Calculated properties

clean (110) surface of GaAs, surface As atom (bonded to 3 Ga, and to In of the adsorbate; 0.2 Å below the adsorbate-free surface's top heavy atom) beside reacted InMe3 (split into C2H6In (on As) and CH3 (on Ga)), adsorbate coverage of 0.74 per nm²
functional: r2SCAN ΔSCF on r2SCAN+rVV10 geometries
remark: its lab check passed, but had no case like this; other products may be lower
XPS chemical shift of As 3d5/2 from the substrate component: 0.08 eV
initial-state component of the As 3d5/2 binding energy shift with respect to the substrate line: -0.07 eV
final-state contribution to the As 3d5/2 core-level shift relative to the substrate peak: 0.15 eV

pristine NiSi(010) in the Pnma setting with b as the smallest lattice parameter, As atom (in AsH; bonded to H, and to Si and 2 Ni of the surface) of reacted AsH3 (split into AsH (on Ni and Si) and 2 × H (on Si)), adsorbate coverage of 0.89 per nm²
functional: PBEsol ΔSCF on r2SCAN+rVV10 geometries
remark: not checked against measurements; the thin slab distorts; the surface is metastable, as it has a lower form; other products may be lower
ΔE_B(As 3d5/2) relative to As bound to 3 H in AsH3(g), with the adsorbate-free work function φ added to the Fermi-referenced E_B: -3.15 eV